Simulation summary

## Al3Ba3Ga2 (space group #194)
r²SCAN results
real part of the dielectric constant at a wavelength of 633 nm: 3.5
dielectric loss factor ε″ at 633 nm wavelength: 21